Calculated properties

| compound | case | method | remark | result |
|---|---|---|---|---|
| W(110) (clean surface) | reaction [C4H9S]* + TaCl5 → Cl* + [C4H9S]TaCl4 at a full inhibitor layer of butanethiol (bound by BuSH → C4H9S* + ½ H2; 6.1 per nm²), less one molecule per cell,, slab cell with a surface area of 1.48 nm² | optB88-vdW//r²SCAN+rVV10 | not checked against measurements; other bonds change too; the reference layer relaxed to a lower form; the top may be a constrained point on the way into the layer | transition-state energy (relative to the separated reactants) 0.11 eV |
| OH-terminated amorphous Al2O3 (7.2 OH nm⁻²) | tris(acetylacetonato)ruthenium adsorbed, slab cell with a surface area of 2.22 nm² | rev-vdW-DF2//r²SCAN+rVV10 | not checked against measurements; a lower, reacted state exists; one patch of a glass that a learned potential made; the slab has a lower form | molecular adsorption energy (negative if bound) -1.42 eV |
| disordered RuO2 layer on Ru(0001), with 3.8 OH per nm² (a model of ruthenium's native oxide) | reaction MoCl5 → MoCl4* + Cl* at a full inhibitor layer of acetylacetone (enol) (bound by Hacac + OH* → C5H7O2* + H2O; 2.5 per nm²), 1.57 nm² cell, gas at 10 Pa | transition-state theory on optB88-vdW//r²SCAN+rVV10 | not checked against measurements; its electronic state is in doubt; one patch of a glass that a learned potential made; with estimated vibrations | Arrhenius activation energy of the reaction from the adsorbed state (400 °C) 0.71 eV; log10 of the rate constant of the reaction from the adsorbed state in s⁻¹ (400 °C) 7.9; log10 of the reverse rate constant in s⁻¹ (400 °C) 4.7; log10 of the forward rate per site in s⁻¹, ignoring the reverse reaction (400 °C) 4.1 |
| bare Cu(111) | reaction Hf(NMe2)4 → C8H23HfN4* + H* (by C-H scission; Hf(NMe2)4 = tetrakis(dimethylamido)hafnium) at a full inhibitor layer of isopropanol (bound by iPrOH → C3H7O* + ½ H2; 3.4 per nm²), 1.48 nm² cell | r²SCAN+rVV10 | - | reacting C-H distance at the transition state 2.00 Å; reacting H-Cu distance at the transition state 1.67 Å; reacting C-Cu distance at the transition state 2.74 Å |
| amorphous HfO2 with 6.7 OH per nm² | reaction C8H17S* + H2O → OctSH + OH* at a full inhibitor layer of 1-octanethiol (bound by OctSH + OH* → C8H17S* + H2O; 4.2 per nm²), 1.19 nm² cell | r²SCAN+rVV10 | one patch of a glass that a learned potential made | Bader charge of the reacting Hf atom at the transition state 2.56 e; Bader charge of the reacting S atom at the transition state -0.43 e; Bader charge of the reacting O atom at the transition state -1.23 e; Bader charge of the reacting H atom at the transition state 0.34 e |
| bare Pt(111) | reaction C5H14NSi* → CH2* + C4H12NSi* at a full inhibitor layer of (dimethylamino)trimethylsilane (bound by SiMe3(NMe2) → SiC5H14N* + ½ H2; 1.8 per nm²), 1.67 nm² cell | r²SCAN+rVV10 | this method missed its lab check on layers' densities and losses; the products may lie far above their lowest places | reaction energy (to the adsorbed products) -0.04 eV |
| OH-terminated hexagonal La2O3(0001) at a coverage of 10.0 OH nm⁻² | reaction Ru(tmm)(CO)3 → Ru(tmm)(CO)2* + CO (Ru(tmm)(CO)3 = tricarbonyl(trimethylenemethane)ruthenium) at a full inhibitor layer of aniline (bound by aniline + OH* → C6H6N* + H2O; 3.3 per nm²), 1.20 nm² surface unit cell, gas-phase pressure of 10 Pa | transition-state theory on r²SCAN+rVV10 | not checked against measurements; from a constrained structure, not a true saddle; the final products' energy is unknown; the slab has a lower form; the surface has many forms, and lower ones may exist; with estimated vibrations | log10 of the net rate per site in s⁻¹, ignoring competing reactions (150 °C) -39.3; log10 of the net rate per site in s⁻¹, ignoring competing reactions (250 °C) -32.0; log10 of the net rate per site in s⁻¹, ignoring competing reactions (350 °C) -27.1 |
| β-Si3N4(0001) with 6.0 Cl and 6.0 NH per nm² | reaction MoF6 → MoF5(Cl)* + F* (in which the surface's Si-Cl bond parts, with what it took from the surface in brackets), 1.50 nm² cell, gas at 10 Pa | transition-state theory on r²SCAN+rVV10 | this method missed its lab check on sticking probabilities | Arrhenius activation energy of the reaction from the adsorbed state (250 °C) 1.69 eV; log10 of the prefactor of the reaction from the adsorbed state in s⁻¹ (250 °C) 10.9; log10 of the rate constant of the reaction from the adsorbed state in s⁻¹ (250 °C) -5.3; log10 of the reaction probability per collision (250 °C) -19.2 |
| Co(0001) (clean surface) | reaction [C4H9O3P]H* + MoO2Cl2 → [C4H9O3P]MoOCl2(OH)* at a full inhibitor layer of butylphosphonic acid (bound by BuPO3H2 → PC4H10O3* + ½ H2; 5.4 per nm²), less one molecule per cell,, slab cell with a surface area of 1.47 nm² | r²SCAN+rVV10 | not checked against measurements | reaction energy (from the separated reactants to the adsorbed products) -1.51 eV |
| OH-terminated amorphous SiO2 (4.1 OH nm⁻²) | reaction O-H* + Mo(MeCp)(CO)2(NO) → O-Mo(CO)2(NO)* + MeCpH (Mo(MeCp)(CO)2(NO) = dicarbonyl(methylcyclopentadienyl)(nitrosyl)molybdenum) at a full inhibitor layer of bis(dimethylamino)dimethylsilane (bound by SiMe2(NMe2)2 + H* → SiC4H12N* + C2H7N; 2.1 per nm²), less one molecule per cell,, slab cell with a surface area of 1.45 nm² | r²SCAN+rVV10 | not checked against measurements; one patch of a glass that a learned potential made; the reference layer relaxed to a lower form; the slab has a lower form | reaction energy (from the separated reactants to the adsorbed products) 0.04 eV; reaction energy (from the separated reactants to the separated products) 1.27 eV |
| hydroxylated m-ZrO2(-111) slab carrying 4.5 bridging OH per nm² | reaction O-H* + MoCl5 → O-MoCl4* + HCl at a full inhibitor layer of butanal (bound by butanal + H* → C4H9O*; 3.0 per nm²), less one molecule per cell,, slab cell with a surface area of 1.33 nm² | r²SCAN+rVV10 | - | reacting H-Cl distance at the transition state 1.58 Å; reacting Mo-O distance at the transition state 1.84 Å; reacting O-H distance at the transition state 1.23 Å; reacting Mo-Cl distance at the transition state 3.07 Å |
| bare Ru(10-10) | reaction C5H14NSi* → CH2* + C4H12NSi* at a full inhibitor layer of (dimethylamino)trimethylsilane (bound by SiMe3(NMe2) → SiC5H14N* + ½ H2; 2.2 per nm²), 0.92 nm² cell | transition-state theory on r²SCAN+rVV10 | this method missed its lab check on layers' densities and losses; r2SCAN+rVV10's magnetism here may be an artefact; with estimated vibrations | Arrhenius activation energy of the forward reaction (250 °C) 0.27 eV; log10 of the prefactor of the forward reaction in s⁻¹ (250 °C) 12.5; log10 of the rate constant of the forward reaction in s⁻¹ (250 °C) 9.9; log10 of the forward rate per site in s⁻¹, ignoring the reverse reaction (250 °C) 9.9 |
| Mo native oxide, modeled as a-MoO3 with 4.1 OH/nm² | reaction Ru(tmm)(CO)3 → Ru(tmm)(CO)2* + CO (Ru(tmm)(CO)3 = tricarbonyl(trimethylenemethane)ruthenium) at a full inhibitor layer of butylphosphonic acid (bound by BuPO3H2 + OH* → PC4H10O3* + H2O; 3.4 per nm²), less one molecule per cell,, slab cell with a surface area of 1.46 nm² | optB88-vdW//r²SCAN+rVV10 | not checked against measurements; one patch of a glass that a learned potential made; the reference layer relaxed to a lower form | reaction energy (from the separated reactants to the adsorbed products) 1.06 eV |
| Ir(111) (clean surface) | HfCl4 adsorbed on a full inhibitor layer of (dimethylamino)trimethylsilane (bound by SiMe3(NMe2) → SiC5H14N* + ½ H2; 1.9 per nm²), less one molecule per cell,, 1.59 nm² surface unit cell, gas-phase pressure of 10 Pa | transition-state theory on rev-vdW-DF2//r²SCAN+rVV10 | not checked against measurements; with estimated vibrations | log10 of the equilibrium fractional coverage by the intact molecule, ignoring reactions (250 °C) 0.0 |
| Co native oxide surface model: wurtzite CoO(0001), 5.7 OH/nm², all bridging | reaction [C4H9S]* + MoO2Cl2 → Cl* + [C4H9S]MoO2Cl at a full inhibitor layer of butanethiol (bound by BuSH + OH* → C4H9S* + H2O; 5.7 per nm²), less one molecule per cell,, slab cell with a surface area of 1.40 nm² | rev-vdW-DF2//r²SCAN+rVV10 | not checked against measurements; its electronic state is in doubt; other bonds change too; this method nearly closes the oxide's gap | reaction energy (from the separated reactants to the adsorbed products) -0.25 eV |
| clean TiN(100) | reaction CH3O3S* → CH3O2S* + O* at a full inhibitor layer of methanesulfonic acid (bound by MeSO3H → CH3SO3* + ½ H2; 5.6 per nm²), slab cell with a surface area of 1.78 nm² | transition-state theory on r²SCAN+rVV10 | this method missed its lab check on layers' densities and losses; faster ways of decomposing weren't searched; the product can fall back, so it assumes a further step that takes 1 s; the products may lie far above their lowest places; with estimated vibrations | log10 of the net rate per site in s⁻¹, ignoring competing reactions (150 °C) -19.4; log10 of the net rate per site in s⁻¹, ignoring competing reactions (250 °C) -15.6; log10 of the net rate per site in s⁻¹, ignoring competing reactions (350 °C) -13.1; log10 of the net rate per site in s⁻¹, ignoring competing reactions (450 °C) -11.2 |
| hydroxylated w-ZnO(0001) with 5.6 bridging OH nm⁻² | reaction MoO2Cl2 → MoO2Cl* + Cl* at a full inhibitor layer of aniline (bound by aniline + OH* → C6H6N* + H2O; 4.9 per nm²), slab cell with a surface area of 1.44 nm² | HSE06-D3(BJ)//r²SCAN+rVV10 | not checked against measurements; a surface atom is drawn up, over an unknown barrier; the polar slab has an unscreened field | reaction energy (from the separated reactants to the adsorbed products) 0.31 eV |
| 2×1-reconstructed Si(100) with both atoms of each dimer terminated by one H apiece | reaction Si-H* + Ru(acac)2(CO)2 → Si-Ru(acac)(CO)2* + Hacac (Ru(acac)2(CO)2 = bis(acetylacetonato)dicarbonylruthenium), slab cell with a surface area of 2.36 nm² | r²SCAN+rVV10 | this method missed its lab check on barriers; the saddle may be that of another motion | activation barrier (from the adsorbed state) 1.53 eV; transition-state energy (relative to the separated reactants) 0.95 eV |
| non-crystalline Ta2O5 (OH coverage 4.7 nm⁻²) carrying the Mo(cht)(CO)2* fragment of Mo(cht)(CO)3 → Mo(cht)(CO)2* + CO | reaction Mo(cht)(CO)2* + H2 → Mo(cht)(CO)2(H2) (which leaves the surface), slab cell with a surface area of 1.27 nm² | optB88-vdW//r²SCAN+rVV10 | not checked against measurements; one patch of a glass that a learned potential made; the slab has a lower form | activation barrier (from the adsorbed state) 0.81 eV; transition-state energy (relative to the separated reactants) 0.68 eV; reaction energy (from the separated reactants to the adsorbed products) 0.37 eV; reaction energy (from the separated reactants to the separated products) 1.65 eV; desorption energy of the gaseous product 1.28 eV |
| Mo(110) (clean surface) | Mo(CO)6 adsorbed on a full inhibitor layer of hexanethiol (bound by HexSH → C6H13S* + ½ H2; 5.9 per nm²), 1.54 nm² surface unit cell, gas-phase pressure of 10 Pa | transition-state theory on rev-vdW-DF2//r²SCAN+rVV10 | not checked against measurements; with estimated vibrations | log10 of the equilibrium fractional coverage by the intact molecule, ignoring reactions (250 °C) -10.4 |
| (2×1)-reconstructed Si0.5Ge0.5(100) with each dimer atom capped by one Cl | reaction Cl* + PH2(tBu) → PH(tBu)* + HCl (PH2(tBu) = (tert-butyl)phosphine), slab cell with a surface area of 1.22 nm² | HSE06-D3(BJ)//r²SCAN+rVV10 | r2SCAN+rVV10 missed its lab check on barriers; a lower, reacted state exists; one random arrangement of the alloy | activation barrier (from the adsorbed state) 0.75 eV |